DFT results

Calculations on chlorine incorporated on the oxygen sublattice (Cl(O)) (2-fold site) in orthorhombic H4O4P2Zn (No. 51) (1 of 16 replaced) with optPBE-vdW yield a net spin magnetization integrated over the cell of 1 μB and a maximum local spin moment of 0.179 μB.
Calculations on Sb substituting for Ag in RhAgTe4 (P2/m) (1 in 4) with r2SCAN yield a ΔE_sub of 0.1 eV.
With PBEsol, we obtain for orthorhombic Al9TiW2 (No. 69) a DOS near EF (about ±0.4 eV) of 0.388 states/eV per atom and a formation energy referenced to the I4/mmm phases of TiAl3 and WAl3 of -34.55 meV per atom.
With HSE03, we obtain for cubic SnTa (No. 198) a DOS near EF (about ±0.2 eV) of 0.294 states/eV per atom.
Calculations on nickel incorporated on the platinum sublattice (Ni(Pt)) in tetragonal IrPt2Ti (No. 123) (1 of 16 replaced) with r²SCAN+rVV10 yield a DOS near EF (about ±0.4 eV) of 0.495 states/eV per atom.
Calculations on a (110)-oriented orthorhombic Nb3Ru surface (No. 63) (10.4 Å thin film) with optB86b-vdW yield a DOS near EF (about ±0.2 eV) of 0.930 states/eV per atom.
Calculations on monoclinic HRb2SbSn (No. 11) with PET-OMat-S (machine-learned potential) yield an incompressibility of 15 GPa.
Calculations on a neutral missing hafnium atom (v(Hf)) (site 2 of 2) in monoclinic GeHf2O8Ti (No. 3) (supercell of 36 atoms) with SCAN+rVV10 (remark: doubtful) yield a calculated width of the largest electronic gap close to EF of 1.747 eV.
With HISS, we obtain for the (110) surface of TaAuAg (P4/nmm) (8.1 Å film) (remark: doubtful: it includes the strain energy of another functional's geometry) a surface formation energy of 1.8 J m⁻².
Calculations on BaIr2 (P4332) with r²SCAN+SOC yield a DOS near EF (about ±0.4 eV) of 0.576 states/eV per atom.
With r2SCAN, we obtain for a (0001)-oriented hexagonal BiK3 surface (No. 194) (16.3 Å thin film) a surface formation energy of 0.2 J m⁻².
With OFR2, we obtain for rhombohedral Sn4Ti6Zr (No. 166) a formation energy per atom of -0.4 eV/atom.
With optB88-vdW, we obtain for a neutral missing scandium atom (v(Sc)) in cubic Al2NSc6 (No. 225) (supercell of 36 atoms) a DOS near EF (about ±0.4 eV) of 0.846 states/eV per atom.
Calculations on tetragonal rutile O2V with PBEsol+DMFT yield a largest long-lived d-shell local moment in the paramagnetic state of 0.652 μB, a max. d-shell μ_inst of 1.573 μB and a QP mass enhancement of 2.030.
With PBEsol, we obtain for monoclinic Cu4Ga3O8Y (No. 12) a formation energy per atom of -1.6 eV/atom.
With SevenNet-l3i5 (machine-learned potential), we obtain for a (100)-oriented tetragonal CoFePt2 surface (No. 139) (3.8 Å thin film) a surface formation energy of 1.6 J m⁻².
Calculations on an ultrathin sheet of rhombohedral ClHOTh (No. 166) (3-layer slab) with r²SCAN+D3(BJ) yield a calculated band gap of 4.2 eV.
With PBEsol, we obtain for the (11-20) surface of MgTi2C (R3m) (4.6 Å film) a work function of 3.4 eV.
With HISS, we obtain for a (100)-oriented monoclinic CuGaPt4 surface (No. 12) (11.0 Å thin film) a work function of 5.7 eV.
Calculations on tetragonal AgAu2Mn (No. 119) with PBEsol+SOC yield a magnetic moment of 1.1 μ_B/atom.
With r2SCAN, we obtain for a neutral gallium-on-copper antisite (Ga(Cu)) in tetragonal CuGa2Te4 (No. 111) (28-atom simulation cell, with respect to the elemental phases) a formation energy of -1.1 eV.
Calculations on a (110)-oriented tetragonal ordered Hf0.5Ti1.5Cu surface (No. 99) (4.2 Å thin film) with r²SCAN+SOC yield a work function of 4.0 eV.
With r2SCAN, we obtain for a neutral missing germanium atom (v(Ge)) in tetragonal Al2GeNi9 (No. 123) (supercell of 48 atoms) a DOS near EF (about ±0.4 eV) of 0.649 states/eV per atom, a degree of spin polarisation around EF of -48.62 %, a net spin magnetization integrated over the cell of 11.29 μB and a maximum local spin moment of 0.432 μB.
With LDA, we obtain for magnesium incorporated on the nickel sublattice (Mg(Ni)) (site 1 of 2) in rhombohedral Ni4O8Sr (No. 166) (25% Mg-doped) a DOS near EF (about ±0.4 eV) of 0.115 states/eV per atom, a net spin magnetization integrated over the cell of 0.000 μB and a maximum local spin moment of 0.000 μB.
Calculations on tin incorporated on the antimony sublattice (Sn(Sb)) (site 4 of 5) in orthorhombic Al3Ga3PSb5 (No. 25) (1 of 10 replaced) with r2SCAN yield an a-axis length of 4.261 Å, a unit-cell edge length b of 4.231 Å, a lattice parameter c of 18.39 Å, an average nearest-neighbor distance at the 4-coordinate dopant site of 2.647 Å and a ΔV_atom/V_atom of 0.067 %.
Calculations on palladium incorporated on the zirconium sublattice (Pd(Zr)) in tetragonal O2Zr (No. 137) (1 of 16 replaced) with PBE0 yield a calculated width of the largest electronic gap close to EF of 4.357 eV and a calculated HOMO-LUMO gap of 4.357 eV. Measurements on undoped O2Zr (tetragonal, P42/nmc) find a band gap of 5.8 eV.
With PBEsol, we obtain for a (100)-oriented orthorhombic CaGa2Mg5 surface (No. 71) (10.1 Å thin film) a surface formation energy of 0.8 J m⁻².
With HSE06, we obtain for a neutral missing silver atom (v(Ag)) in trigonal AgAl3Ni (No. 156) (45-atom simulation cell, with respect to the elemental phases) (remark: doubtful: it includes the strain energy of another functional's geometry) a formation energy of 0.5 eV.
With SevenNet-l3i5 (machine-learned potential), we obtain for a neutral missing titanium atom (v(Ti)) (next to 6 Mo, 6 Nb and 2 Ti) in monoclinic Mo2Nb5Ti5 (No. 12) (36-atom simulation cell, with respect to the elemental phases) a formation energy of 2.3 eV.
With LDA, we obtain for vanadium incorporated on the tantalum sublattice (13-fold site) in a sheet of STa2 (25% V-doped) a calculated HOMO-LUMO gap of 0.000 eV.
Calculations on a (11-20)-oriented trigonal Rb2S4ScY surface (No. 164) (9.8 Å thin film) with BEEF-vdW yield an ionization potential of 4.4 eV.
With r2SCAN, we obtain for lead incorporated on the germanium sublattice (Pb(Ge)) (site 1 of 3) in trigonal Co6Ge4HfSi2 (No. 149) (1 of 12 replaced) (remark: doubtful: the cells may differ in a second way, such as a distortion that only some of them made, so their differences needn't come from the stated change) a DOS near EF (about ±0.4 eV) of 0.544 states/eV per atom.